First-principles data

When WRuN2 [Pmm2, orthorhombic] is calculated with RPBE, the E_form is 0.2 eV per atom.
When rutile TiO2 is calculated with PBE, the E_form is -3.0 eV per atom. As measured, TiO2 (P42/mnm) has a formation enthalpy of -218 kcal/mol (rutile, 298 K).
We ran PBE on YScV2O6 [P-3m1, trigonal] and found that its E_form is -2.9 eV per atom.
We ran PET-OMat-S (machine-learned potential) on CoNi4Cu5 [P-6m2, hexagonal] and found that its E_form is 0.1 eV per atom.
We ran PBE on V2RuNiSi2 [R3m, rhombohedral] (remark: doubtful: it includes the strain energy of another functional's geometry) and found that its E_form is -0.4 eV per atom.
We ran LAK on ScSbO3 [R3m, rhombohedral] (remark: doubtful: it includes the strain energy of another functional's geometry) and found that its E_form is -2.7 eV per atom.
When 2H-SiC [P63mc, hexagonal] (wurtzite-type initial configuration) is calculated with r2SCAN (remark: doubtful: it includes the strain energy of another functional's geometry), the E_form is -0.4 eV per atom. When SiC (phase not stated) is measured, the formation enthalpy is -0.338 eV/atom (298 K).
When GdLaSi4 [I-4m2] is calculated with r2SCAN (remark: doubtful: it includes the strain energy of another functional's geometry), the E_form is -0.6 eV per atom.
When Na3TiF8 [Cmcm, orthorhombic] is calculated with LDA (remark: doubtful: it includes the strain energy of another functional's geometry), the E_form is -3.0 eV per atom.
When BaCuO2 [Cmcm, orthorhombic] is calculated with r2SCAN, the E_form is -1.9 eV per atom.
When Zr3InN4 [Pm-3m, cubic] is calculated with SevenNet-l3i5 (machine-learned potential), the E_form is -1.1 eV per atom.
When ScLuO3 [R-3c, rhombohedral] is calculated with SevenNet-l3i5 (machine-learned potential), the E_form is -3.4 eV per atom.
We ran PBE on Na2TlAlCl6 [P4/mmm, tetragonal] (remark: doubtful: it includes the strain energy of another functional's geometry) and found that its E_form is -1.3 eV per atom.
We ran PBE+D3(BJ) on MoReS2Se2 [P-6m2, hexagonal] and found that its E_form is -0.5 eV per atom.
We ran PET-OMat-S (machine-learned potential) on AgCo2Ni [Pmm2, orthorhombic] and found that its E_form is 0.3 eV per atom.
We ran r2SCAN on In2PAs [R3m, rhombohedral] and found that its E_form is -0.4 eV per atom.
When PdNi5GeSi5 [Pmm2, orthorhombic] is calculated with PBE (remark: doubtful: it includes the strain energy of another functional's geometry), the E_form is -0.4 eV per atom.
When TiWO5 [I4mm, tetragonal] is calculated with PBE (remark: doubtful: it includes the strain energy of another functional's geometry), the E_form is -2.5 eV per atom.
We ran r2SCAN on ScNiAs [F-43m, cubic] and found that its E_form is -1.1 eV per atom.
We ran rSCAN on Mg3Sn [Pm-3m] and found that its E_form is -0.1 eV per atom.
When BaSc2ZrS4 [C2/m] is calculated with PBE, the E_form is -1.7 eV per atom.
When CaBiI [Fmmm] is calculated with PBE, the E_form is -0.9 eV per atom.
We ran PBEsol on Co4B3 [C2/c, monoclinic] and found that its E_form is -0.3 eV per atom.
When YTlGe [Cmcm] is calculated with PBE, the E_form is -0.4 eV per atom.
When FeGa2Te4 [P-42m, tetragonal] is calculated with PBEsol (remark: not the ground state), the E_form is -0.1 eV per atom.
When TiCd [P4/nmm] is calculated with PBEsol, the E_form is -0.1 eV per atom.
When GaAlNAs [P3m1, trigonal] is calculated with PET-OMat-S (machine-learned potential), the E_form is -0.3 eV per atom.
We ran PBEsol on Mn2PI [P3m1, trigonal] (remark: not the ground state) and found that its E_form is 0.2 eV per atom.
We ran PBE on a two-dimensional crystal of NbWVS6 and found that its E_form is -0.9 eV per atom.
We ran PBE on CdSnO2 [P4mm] (remark: doubtful: it includes the strain energy of another functional's geometry) and found that its E_form is -1.0 eV per atom.
When Tl2FBr [P4/mmm] is calculated with SevenNet-0 (machine-learned potential), the E_form is -1.2 eV per atom.
When Zr4CN3 [Pm-3m, cubic] is calculated with PET-MAD-S 1.6 (machine-learned potential), the E_form is -1.8 eV per atom.